r2SCAN+rVV10 gives a single Ru adatom on Cu(100) with Ge in a quarter of its top layer (remark: the adatom is metastable, as it's lower once it enters or rearranges the surface; functionals disagree on its spin; the added element's arrangement is assumed) an adatom–surface-atom exchange energy of -1.475 eV.